First-principles data

r2SCAN gives SrCa2Ga2Al2 (R-3m) an absorption cross section per particle volume (C_abs/V) for a small sphere immersed in water, 400 to 700 nm of 16 μm²/μm³ and an absorption cross section per particle volume (C_abs/V) for a small sphere immersed in water, 700 to 1350 nm of 3.4 μm²/μm³.
r2SCAN predicts that Ag3Zn4 (I4/mmm) has an ε_2^inter(3 eV) of 11 and an ε_2^inter(5 eV) of 2.7.
r2SCAN gives Ag3PtF8 (C222) (remark: elastically unstable) a C44 of 4.4 GPa, a C55 of 6.0 GPa and a C66 of -1.5 GPa.
r2SCAN gives Sr2Pt2Sn (C2/c) a C44 of 26.9 GPa, a C55 of 38.5 GPa, a C66 of 35.8 GPa, a C15 of -9.0 GPa, a C25 of 1.6 GPa and a C35 of -8.5 GPa.
r2SCAN gives Y3Au2Ga7 (Cmmm) an enthalpy of formation of -0.6 eV atom⁻¹.
r2SCAN+rVV10 gives Rb2EuBr4 (Pbam) a volume per atom of 38 A^3/atom.
r2SCAN gives Mg3Ag13 (P4mm) a density of states at the Fermi level of 0.25 per eV per atom.
r2SCAN+rVV10 gives GeSbSe (C2/m) an effective mass of electrons at an angle of 25° to [101] of 0.26 m0, a m_e*[010] of 0.39 m0 and an effective mass of electrons at an angle of 2° to [10−1] of 1.4 m0.
r2SCAN+rVV10 gives Cs2ZnTiS4 (Fddd) a m_h* along a of 1.3 m0 and a hole effective mass along [010] of 2.1 m0.
r2SCAN gives Zr3ZnN (Pm-3m) a reflectance at 450 nm of 58 %, a reflectance at 550 nm of 50 %, a reflectance at 633 nm of 52 % and a reflectance at 650 nm of 50 %.
r2SCAN+U predicts that InCr2F6 (C2) has a bulk modulus divided by modulus of rigidity of 2.83, a longitudinal speed of sound of 3.61 km/s, a shear sound velocity of 1.77 km/s, an average elastic wave velocity v_m of 1.99 km/s, a Debye temperature T_D of 232 K and a minimum phonon thermal conductivity of 0.61 W/m·K.
r2SCAN gives Mg2NiPt (Cmmm) an absorption cross section per particle volume (C_abs/V) for a small sphere immersed in water, 400 to 700 nm of 21 μm²/μm³ and an absorption cross section per particle volume (C_abs/V) for a small sphere immersed in water, 700 to 1350 nm of 4.7 μm²/μm³.
r2SCAN predicts that LaNiPdGa (R3m) has a bulk elastic modulus of 91 GPa.
r2SCAN+rVV10 predicts that La3CoSb (Pm-3m) has an ε_2^inter(0.5 eV) of 69, an ε_2^inter(0.75 eV) of 39, an ε_2^inter(1 eV) of 30, an ε_2^inter(1.25 eV) of 20, an ε_2^inter(1.5 eV) of 16 and an ε_2^inter(2 eV) of 11.
r2SCAN+U gives LiMoO2 (R-3m) a Mo 4d PDOS per atom integrated over occupied states of 4.2, an occupied Mo 4d band centre relative to the VBM of -3.09 eV, an O 2p PDOS per atom integrated over occupied states of 5.1 and an occupied O 2p band centre relative to the VBM of -4.05 eV.
r2SCAN+rVV10 predicts that RbCu2AuS2 (C2/m) has an electric field gradient V_zz at Rb of 2.45 ×10²¹ V/m², an EFG asymmetry parameter η at the Rb site of 0.17, a magnitude of the Rb quadrupole coupling constant of 7.91 MHz, a highest zero-field quadrupole resonance frequency of the Rb nuclei of 3.98 MHz, an electric field gradient V_zz at Cu of -7.88 ×10²¹ V/m² and an EFG asymmetry parameter η at the Cu site of 0.18.